Simulation summary

1. WRb2F6 [P-3m1]: r2SCAN+U average volume per atom 16.7 Å³ per atom
2. Ag6Mg5Y [P2/m]: DFT (r2SCAN) unscreened free-carrier plasma energy ħω_p 5.10 eV, lowest of the three principal unscreened plasma energies 4.24 eV, first (lowest) plasmon energy 8.78 eV, Q_LSP (−ε′/ε″) at 633 nm 1.1, solar absorptance of an opaque sample 22 %, VLT (10 nm film) 27 %
3. CuPd2Y [I4/mmm]: DFT (r2SCAN) volume-specific absorption cross-section σ_abs/V of a small sphere in H₂O (400–700 nm) 14 μm²/μm³, volume-specific absorption cross-section σ_abs/V of a small sphere in H₂O (700–1350 nm) 6.7 μm²/μm³
4. BP4S3Br3 [P21/m]: r2SCAN+rVV10 B 2p electron count per atom (filled states) 2.3, P 3p electron count per atom (filled states) 3.1, S 3p electron count per atom (filled states) 4.3, Br 4p electron count per atom (filled states) 5.2, centre of gravity of the occupied Br 4p states with respect to the top of the valence band -1.93 eV